First-principles data

| Compound | System | Method | Remark | Result |
|---|---|---|---|---|
| rutile SnO2(110) hydroxylated to 4.7 terminal OH and 4.7 bridging OH per nm² | Sn atom (in C4H12N2Sn; bonded to 2 N, and to 2 O of the surface) of the adsorbed product of the step O-H* + O-Sn(NMe2)3* → (O)2Sn(NMe2)2* + HNMe2 (earlier: Sn(NMe2)4 binds at O-H and loses NMe2 as HNMe2), coverage = 0.78/nm2 | PBEsol ΔSCF on r²SCAN+rVV10 geometries | its lab check passed, but had no case like this; the product may have lower forms | Sn 3d5/2 binding energy shift relative to the substrate peak 0.22 eV |
| hydroxylated w-ZnO(0001) with a bridging OH coverage of 5.6 nm⁻² | Sn atom (in C5H14NOSn; bonded to O, C and N, and to 2 O of the surface) of the adsorbed product of the step O-Sn(iPr)(NMe2)2* + H2O → O-Sn(iPr)(NMe2)(OH)* + HNMe2 (earlier: Sn(iPr)(NMe2)3 binds at O-H and loses NMe2 as HNMe2), coverage = 0.92/nm2 | PBEsol ΔSCF on r²SCAN+rVV10 geometries | not checked against measurements; the slab has an unscreened polarization field; the product may have lower forms | core-level Sn 3d5/2 binding-energy shift (relative to Sn bonded to 3 N and C in gaseous Sn(iPr)(NMe2)3) -1.99 eV |